First-principles data

When Ge1 I6 Sb1 Tl1 in P312, No. 149 is calculated with HSE06, the enthalpy of formation is -0.5 eV atom⁻¹.

As measured, unstrained MnCo2Si (L21, Fm-3m) has an ordered moment of 3.6 μB (for Mn). We ran PBEsol on full-Heusler MnCo<sub>2</sub>Si ((001) plane strained biaxially by -1%) and found that its N(E) within ~0.2 eV of E<sub>F</sub> is 0.306 states/eV per atom, its average v<sub>F</sub> is 5.067 10⁵ m/s, its spin polarisation of the electronic states near the Fermi level is 96.33 %, its largest local magnetic moment (spin contribution) is 2.903 Bohr magnetons, its strain-induced change in total energy is 2.093 meV atom⁻¹ and its mean in-plane normal stress in the tension-positive convention is -3.216 GPa.

We ran SevenNet-l3i5 (machine-learned potential) on Ba1 Cd1 In1 Pt2 in F222, No. 22 and found that its enthalpy of formation is -0.6 eV atom⁻¹.

When AlGa3P2AsSb in Pmm2 is calculated with HISS, the bulk modulus is 81 GPa.

When hexagonal BaBr<sub>2</sub> is calculated with QSGW, the calculated lowest direct bandgap is 6.629 eV.

We ran r2SCAN+SOC on Cd1 Ir1 Zn2 in I-4m2, No. 119 and found that its N(E) within ~0.2 eV of E<sub>F</sub> is 0.344 states/eV per atom and its average v<sub>F</sub> is 6.176 10⁵ m/s.

We ran r2SCAN+rVV10 on O2 Sn1 Zn1 in P6<sub>3</sub>mc, No. 186 and found that its effective mass of electrons is 0.44 m0.

We ran GFN1-xTB (tight binding) on Ga5P4Sb in Imm2 (+0.5% biaxial strain in the (100) plane) and found that its cell volume per atom is 24 Å³/atom.